Calculations on a Mg substitutional on Sn in EuCdSn (P63mc) (1 out of 12) with BEEF-vdW yield a spin polarization near E_F of 90.21 %, a total spin magnetic moment of the cell of 84.42 μB and a maximum spin magnetic moment on a single atom of 6.643 μB.
Calculations on Ag3Cu(0001) (P63/mmc) (film thickness 9.1 Å) with r²SCAN yield an average nearest-neighbor distance of 2.754 Å, a distance between the top and bottom atomic planes of the slab of 6.903 Å and a shortest interatomic distance of 2.706 Å.
Calculations on P substituting for Se (site 2 of 2) in Cu2Al2Se3Te (C2) (1 in 12) with PET-OMat-S (machine-learned potential) yield a substitution energy of 0.70 eV.
Calculations on a Sb substitutional on Zn (site 1 of 4) in Hg2Zn4SeTe5 (P3m1) (1 out of 12) with HSE yield a calculated gap between the highest occupied and lowest unoccupied levels of 0.000 eV.
With GGA-PBEsol, we obtain for ordered In0.75Al0.25P0.5Sb0.25As0.25 (Cm) a VRH shear modulus G of 29.06 GPa, a Hill Young's modulus E_H of 75.09 GPa, a highest Gamma-point phonon wavenumber of the calculated cell of 372.5 cm⁻¹, an excess enthalpy over a mechanical mixture of Cmm2 In3AlP2As2 and Cmm2 In3AlP2Sb2 of 8.582 meV per atom, a Voigt-Reuss-Hill Poisson ratio ν_VRH of 0.292 and a Vickers hardness (empirical model) of 4.388 GPa.
With r²SCAN, we obtain for a Mg substitutional on Mn in VMnFeCo (F-43m) (1 out of 8) (remark: doubtful) a density of states within about 0.4 eV of the Fermi energy of 0.381 states/eV per atom, a spin polarization near E_F of 31.61 %, a total spin magnetic moment of the cell of 35.02 μB and a maximum spin magnetic moment on a single atom of 3.144 μB.
Calculations on BaVN3(100) (Cmcm) (film thickness 4.2 Å) with r²SCAN (remark: doubtful: the cells may differ in a second way, such as a distortion that only some of them made, so their differences needn't come from the stated change) yield a work function of 2.68 eV.
With GGA-PBEsol, we obtain for Ba4SbTe2Cl(100) (I4/mmm) (film thickness 10.3 Å) a calculated energy band gap of 0.56 eV.
Calculations on Hf2TiPt2NiAl3 (Amm2) with GGA-PBEsol yield a calculated energy band gap of 0.00 eV.
Calculations on the (11-20) surface of K2AgAuTe2 (P-6m2) (9.4 Å film) with HSE yield an E_vac − E_CBM of 2.46 eV.
Calculations on BaGa(11-20) (P63/mmc) (film thickness 8.4 Å) with GGA-PBEsol yield a surface energy γ of 0.58 J/m².
Calculations on an As substitutional on N (next to 3 Hf and 3 Sc) in Sc3Hf2N4 (C2/m) (1 out of 12) with r2SCAN+rVV10+SOC yield a density of states within about 0.4 eV of the Fermi energy of 0.323 states/eV per atom.
With HSEsol+SOC, we obtain for ordered Ba0.5Ca0.5AuAs(11-20) (P-3m1) (film thickness 4.5 Å) (remark: doubtful: it includes the strain energy of another functional's geometry) a surface energy γ of 0.88 J/m².
Calculations on a Bi substitutional on Y in CsYZnTe3 (Cmcm) (1 out of 6) with r²SCAN yield a substitution energy of 3.86 eV.
Calculations on HfZr2Se2Te4 (Cm) with HSE03 yield a calculated energy band gap of 0.00 eV.
With GGA-PBEsol, we obtain for Ti substituting for Co in Co3Si (P63/mmc) (1 in 18) a density of states within about 0.4 eV of the Fermi energy of 1.243 states/eV per atom.